| crystal | system | method | remark | result |
|---|---|---|---|---|
| an SnS-type monolayer of SnSe | at +4% strain along the armchair axis with the other axis held, relaxed from a polar start | DFT (r2SCAN) | not checked against measurements | valence band edge referenced to the upper vacuum level -4.936 eV; CBM energy referenced to the top-surface vacuum level -3.279 eV |
| vapor-phase exchange reaction of Si(CH$_3$)$_3$(N(CH$_3$)$_2$) with Zn(C$_2$H$_5$)$_2$ producing Si(CH$_2$CH$_3$)(CH$_3$)$_2$(N(CH$_3$)$_2$) and Zn(C$_2$H$_5$)(CH$_3$) | - | ωB97M-V//ωB97X-D3(BJ) | not checked against measurements | ΔH$_{rxn}$ at 298 K -11.9 kJ/mol; ΔG of reaction at 100 °C and 1 bar -12.8 kJ/mol; ΔG of reaction at 200 °C and 1 bar -13.0 kJ/mol; ΔG of reaction at 300 °C and 1 bar -13.1 kJ/mol; ΔG of reaction at 400 °C and 1 bar -13.2 kJ/mol |
| reaction Ru(C6H6)(tmm)(g) + 4 O2(g) → Ru(s) + C6H6(g) + 4 CO2(g) + 3 H2(g) | tmm: trimethylenemethane | CCSD(T) with measured sublimation enthalpies | - | 298 K reaction enthalpy -18.43 eV |
| atomic F adsorbed on amorphous SiO2 with 4.1 Si-CH3 per nm² | coverage 0.69 per nm², reacted: on 1 Si, CH3 came loose from the slab, and in the surface 1 Si-C bond opened | rev-vdW-DF2//r2SCAN+rVV10 | not checked against measurements; one small patch, and a learned potential made the glass; other products may be lower | reactive chemisorption energy, gas-phase reference (negative = exothermic) -3.23 eV |